yttrium scandium indium nitride YScIn2N4 (P4mm, tetragonal) | GGA-PBEsol (remark: doubtful: two programs disagree under PBEsol) | ε(0) 94
ordered Mg0.25Cd0.75S0.5Te0.5 (Fmm2, orthorhombic) | r²SCAN | ε(0) 9
KNaLiVSe4 (I-4, tetragonal) | r2SCAN+D3(BJ) (remark: doubtful) | ε(0) 10
copper gold vanadium oxide CuAuV2O6 (R3, rhombohedral) | GGA-PBEsol (remark: doubtful: it relaxed to a cell whose proportions differ from the given one's by over 8%) | ε(0) 40